DFT results

- amorphous SiO₂ surface bearing 4.1 OH per square nanometer, etch step (*O)SiF3 + FNO(g) → *ONO + SiF4(g) (FNO breaking the last Si-O back bond; once the site has reacted with 2 HF), at the Si atom initially coordinated to three F at 1.56, 1.57 and 1.57 Å and one O at 1.60 Å, breaking the 1.60 Å bond, 1.45 nm² supercell: HSE06-D3(BJ)//r2SCAN+rVV10 with a ωB97M-V cluster correction (remark: not checked against measurements; one patch of a glass that a learned potential made; one site of one small amorphous model; the surface is metastable, as it has a lower form) pre-reaction adsorption energy (negative = favorable) -0.35 eV, energy of the separated products relative to the separated reactants 0.06 eV, relative energy of the adsorbed product state (separated reactants = 0) -0.04 eV, E_des of the gaseous product 0.10 eV
- isolated Ir adatom on strained Ru(0001) (in-plane εxx = εyy = −3%): RPBE (remark: the same calculation in r2SCAN+rVV10 missed its lab check on metal adatoms) adatom adsorption energy, E_ads = E(slab+atom) − E(slab) − E(atom) -5.183 eV
- an isolated pair of neutral Ar and Ge atoms, lowest electronic state found, classical scattering by the repulsive part of the potential, Ge striking Ar at rest, by laboratory energy: scalar-relativistic r2SCAN (remark: not checked against measurements) stopping cross section due to elastic nuclear collisions at 282 eV 482 eV Å², stopping cross section due to elastic nuclear collisions at 845 eV 822 eV Å², stopping cross section due to elastic nuclear collisions at 2818 eV 1360 eV Å², stopping cross section due to elastic nuclear collisions at 8454 eV 1990 eV Å²
- reaction Co(CH3C(CH2)CH3)(tmeda)Cl* → Co(tmeda)Cl* + CH3C(CH2)CH3* on Al/Co-terminated CoAl(110), tmeda: tetramethylethylenediamine: harmonic transition-state theory on rev-vdW-DF2 (remark: this method missed its lab check on barriers; a bond is so stretched that an adsorbate may be little more than its pieces; the barrier may be far too high, as the path may not begin at the reactant's lowest pose; no saddle, as the path falls straight to the products; further bonds break past the saddle) 200 °C forward rate constant, log10(k/s⁻¹) 7.7, 300 °C forward rate constant, log10(k/s⁻¹) 8.6, 400 °C forward rate constant, log10(k/s⁻¹) 9.1
- Ni(CO)₄* on Al/Ni-terminated NiAl(110) precovered with 2.1 C₂H₅/nm², in-plane cell area 0.94 nm²: RPBE//rev-vdW-DF2 (remark: the same calculation in rev-vdW-DF2 missed its lab check on clean surfaces; an adsorbed state may be short-lived) binding energy to the surface (negative if bound) 0.09 eV
- gaseous WH2Cl4⁻, doublet, anion of: tetrachlorodihydridotungsten: ωB97X-D3(BJ) Hirshfeld charge on W 0.30 e, Hirshfeld charge on each H atom -0.08 e, Hirshfeld charge on each Cl atom -0.29 e, unpaired spin population on tungsten from Hirshfeld analysis 0.81, spin population (Hirshfeld) of each hydrogen atom 0.01, minimum Hirshfeld atomic spin population ρs(Cl) 0.00
- Cu (Fm-3m), free-standing 1.86 nm thick (111) film, 9 atomic layers, with 9 H atoms/nm² adsorbed in an ordered layer on the top face, 300 K, current along [10-1]: RPBE on rescaled r2SCAN geometries (remark: not checked against measurements) G_ball/W (ΔEF = -0.2 eV) 19.7 G₀/nm, G_ball/W (ΔEF = -0.1 eV) 19.2 G₀/nm, G_ball/W (ΔEF = +0.1 eV) 18.2 G₀/nm, G_ball/W (ΔEF = +0.2 eV) 19.1 G₀/nm
- tetragonal (P42/nmc) HfO2 with N on 3.12% of the anion sites and F on 3.12% of the anion sites, fully relaxed Hf₃₂O₆₀N₂F₂ supercell: DFT-LDA (remark: not checked against measurements; the tetragonal cell is distorted, and is tetragonal only on average) average ion-clamped dielectric constant ε∞ 5.19
- gas-phase dissociation AlMe(SMe) → AlMe + SMe: B2GP-PLYP-D3(BJ)//ωB97X-D3(BJ) (remark: not checked against measurements) dissociation energy at 0 K 2.35 eV
- Ni(dmap)2 adsorbed on Ni/Si-terminated NiSi(111) precovered with 2.6 Si per nm², 1.54 nm² cell, dmap: 1-dimethylamino-2-propoxide: RPBE//rev-vdW-DF2 (remark: the same calculation in rev-vdW-DF2 missed its lab check on clean surfaces) binding energy to the surface (negative if bound) -0.30 eV
- dissociative electron attachment to gas-phase CoCl₂(NH₂) yielding CoCl(NH₂)⁻ + Cl: B2GP-PLYP-D3(BJ)//ωB97X-D3(BJ) (remark: not checked against measurements; an electronic state is unsure; spin-contaminated) 0 K thermochemical threshold energy 0.23 eV
- Rh_6 cluster on TiN(111) with O at 100% of the next-layer N sites: r2SCAN+rVV10 (remark: an idealized termination; this method missed its lab check; reactions weren't searched for, so a lower one may exist) energy of a surface-bond-breaking form relative to the ground-state intact form -0.21 eV
- amorphous InGaZnO4 (cooled at 270 K/ps), O atom (bonded to 2 In and 1 Ga at 1.86 to 2.13 Å), defect-free, quenched sample 3: r2SCAN meta-GGA (remark: such values missed their lab check; a learned potential made the glass) ¹⁷O quadrupole coupling constant (C_Q) 4.65 MHz, ηQ 0.53
- aqueous oxidation of the Ge-Ge bond of GeH2(GeH3)-GeH3 (a cluster model of germanium) by H2O2 with F⁻, 1 mol dm⁻³ preassociated etchant, 3 further water molecules treated explicitly, oxidation in one elementary step: r2SCAN-D4/SMD//B3LYP-D4 (remark: this method missed its lab check) reactant-complex free energy at 25 °C, referenced to the free reactants 22.6 kJ mol⁻¹, Gibbs energy of the transition state relative to the separated reactants (2 Ge-O bonds form, Ge-Ge breaks, O-O breaks and 2 H transfers, 25 °C) 108.3 kJ/mol, Gibbs energy ΔG of the post-reactive complex relative to the reactants at infinite separation (25 °C) -310.9 kJ mol⁻¹
- HfCl₄ adsorbed on fluorinated anatase TiO₂(101), with 5.2 terminal F and 5.2 bridging F per nm², coverage 0.86 × 10¹⁴ cm⁻², molecular state: RPA@PBEsol//r2SCAN+rVV10 (remark: not checked against measurements) ΔE_ads (negative means binding) -0.42 eV
- wurtzite-structure AlN containing 25 at.% strontium and 25 at.% titanium relative to total cations, zero stress, one Al₂₄Sr₁₂Ti₁₂N₄₈ special quasirandom structure (SQS): r2SCAN meta-GGA (remark: the same calculation in r2SCAN+rVV10 missed its lab check) square of the thickness-mode electromechanical coupling factor kt 7.1 %
- reaction AlHI(g) → AlH(g) + I(g): B2GP-PLYP-D3(BJ)//ωB97X-D3(BJ) (remark: not checked against measurements) dissociation energy at 0 K 2.25 eV
- amorphous HfO₂ surface bearing 6.7 OH groups per nm², MoCl5 adsorbed on a full inhibitor layer of 3-hexyne (bound by hexyne + H* → C6H11*; 2.5 per nm²), A = 1.19 nm² per cell: transition-state theory on r2SCAN+rVV10 (remark: not checked against measurements; one patch of a glass that a learned potential made; the adsorbed precursor is ionized, so this holds only at about one per cell; with estimated vibrations) Arrhenius activation energy of molecular desorption at 400 °C 1.03 eV, log10 of the prefactor of molecular desorption in s⁻¹ at 400 °C 16.5, log10 of the rate coefficient for molecular desorption in s⁻¹ at 250 °C 6.6, log10 of the rate coefficient for molecular desorption in s⁻¹ at 400 °C 8.9, log10 of the rate coefficient for molecular desorption in s⁻¹ at 550 °C 10.2
- Ru_5 cluster on the bare (0001) surface of θ-TaN with Ta as the outermost layer, most stable structure that is 3D or stands on the surface: DFT (PBEsol) shortest Ru-Ru distance in the cluster 2.32 Å, shortest bond length to surface Ta 2.40 Å, net atomic charge summed over the cluster, Bader method -2.77 e, cluster net spin magnetic moment from Hirshfeld analysis 0.0 Bohr magnetons, cluster–support adhesion energy, E_adh (gas-phase cluster fixed in the adsorbed geometry as reference, positive for binding) 20.38 eV
- the gas-phase reaction Lu(NEtMe)3 → LuH(NEtMe)2 + MeN=CHMe: r2SCAN-D4//PBE0-D3(BJ) (remark: not checked against measurements; the saddle lies below the separated products) single-step enthalpy barrier at 298 K 75.9 kJ mol⁻¹
- amorphous oxide with a metal composition of In:Ga:Zn = 4:1:1, O atom (bonded to 3 In; 2.80 Å from the defect) at an O vacancy holding two H (charge +2; as one H on metal and a hydroxyl; the missing O was bonded to 4 In; nearest metals In at 2.1 Å, In at 2.2 Å, In at 2.3 Å, In at 2.7 Å and In at 3.6 Å): r2SCAN meta-GGA (remark: not checked against measurements; a learned potential made the glass; includes a lasting rearrangement of the glass; without the cell's charged background, about 0.2 eV higher per unit of positive charge; with the core hole its sign may differ) initial-state ΔBE(O 1s) vs. the O mean in the defect-free film -0.17 eV, initial-state O 1s core-level shift (CLS) from the same atom's binding energy in the pristine structure 0.04 eV
- H₂S/IrO₂(110), clean surface, coverage 0.83 × 10¹⁴ cm⁻², molecular state: r2SCAN+rVV10 (remark: this method missed its lab check; the thin slab distorts; at best metastable, as a reacted form is lower in r2SCAN+rVV10) ΔE_ads (negative means binding) -2.16 eV
- Pt(PF₃)₂* → Pt(PF₃)* + PF₃* on Si-terminated PtSi(011) (b < a < c): optB88-vdW//rev-vdW-DF2 (remark: the same calculation in rev-vdW-DF2 missed its lab check) activation barrier relative to the adsorbed reactant 0.85 eV
- In₂O₃ in the amorphous phase, O atom (bonded to 4 In at 2.06 to 2.28 Å), defect-free quenched configuration #4: r2SCAN with semicore states (remark: such values missed their lab check; a learned potential made the glass) ¹⁷O quadrupole coupling constant (C_Q) -2.51 MHz
- Ir (Fm-3m), H-O pair (interstitial H and O off-centre on a vacant Ir site), 108-site supercell, 2.06 Å apart, sharing no host neighbours, H beside 3 Ir, O beside 3 Ir: r2SCAN meta-GGA offset Δr(O) from the lattice site 1.16 Å
- gas-phase reaction SiCl4 + HF → SiFCl3 + HCl: ωB97M(2)//PBE0-D3(BJ) (remark: not checked against measurements; the barrier from the reactants' complex may be much higher) ΔH^‡ at 298 K for one step, referenced to isolated reactants 127.7 kJ mol⁻¹
- gaseous (cyclopentadienyl)tris(dimethylamido)titanium (TiCp(NMe2)3), Ti atom (bonded to 3 N and 5 C), isolated-molecule calculation: RPBE ΔSCF on r2SCAN+rVV10 geometries (remark: less sure for a transition metal in a compound) Ti 2p3/2 CLS relative to Ti coordinated to 4 Cl in an isolated TiCl₄ molecule -4.06 eV
- tetragonal GeO₂, hydrogen interstitial defect complexed with a germanium-site vacancy (Hᵢ–V_Ge), lowest formation energy configuration for each q: HSEsol (remark: the supercell may bias an open shell's anisotropy; not checked against measurements) change in formation energy per unit tensile biaxial strain in the (001) plane for charge state -2 with the Fermi level at the valence band maximum -203 meV/%, strain sensitivity of the defect formation energy under [100] uniaxial tensile stress, signed minimum over orientations (q = -2, Fermi level at VBM) -64 meV/%, strain coefficient of the formation energy (tension positive) for uniaxial loading along [100] with free lateral relaxation, most positive over orientations, charge -2, Fermi level at EV -41 meV/%
- gaseous SiI2, name: diiodosilylene: r2SCAN-D4//ωB97X-D3(BJ) (remark: not checked against measurements) VEA 1.61 eV, electron affinity (adiabatic) 1.90 eV, vertical detachment energy of the anion 1.94 eV
- dissociative electron ionisation of an isolated TaCl(OH) molecule into TaCl⁺, neutral OH and 2 outgoing electrons: CCSD(T)//ωB97X-D3(BJ) (remark: not checked against measurements; a ground state's spin is unsure) 0 K thermochemical threshold energy 13.11 eV
- wurtzite Al0.75Sc0.25N with Zn on 12.5% of the cation sites and compensating vacancies on 4.17% of the N sites, stress-free, one quasi-random Al30Sc12Zn6N46 cell: DFT-LDA low-frequency dielectric constant for E ⊥ c, clamped cell 9.99, c-axis static dielectric constant, strain-clamped 14.63
- Lu+Ta co-substituted Hf₀.₅Zr₀.₅O₂ with the tetragonal P42/nmc structure (cation-site fractions: 6.25% Lu, 6.25% Ta), zero stress, one Hf₁₄Zr₁₄Lu₂Ta₂O₆₄ special quasirandom structure (SQS): DFT (PBEsol) (remark: not checked against measurements) shortest lattice parameter of the pseudocubic cell 5.061 Å, second-longest pseudocubic lattice parameter 5.070 Å, maximum pseudocubic lattice parameter 5.176 Å